{"formula": "a-InGaZnO₄ (low density, 5.53 g/cc)", "case": "Ga atom (bonded to 4 O; 3.32 Å from the defect) at an O vacancy (charge +2; the missing O was bonded to 1 In, 1 Ga and 1 Zn; nearest metals Ga at 2.0 Å, Zn at 2.1 Å, In at 2.3 Å, Ga at 2.6 Å and Ga at 3.3 Å)", "xc": "r²SCAN", "remark": "not checked against measurements; a learned potential made the glass; includes a lasting rearrangement of the glass; without the cell's charged background, about 0.2 eV higher per unit of positive charge; with the core hole its sign may differ", "initial-state chemical shift of the Ga 1s binding energy from its mean in the defect-free film [eV]": 0.06, "initial-state Ga 1s core-level binding energy shift relative to the same atom in the defect-free structure [eV]": 0.08}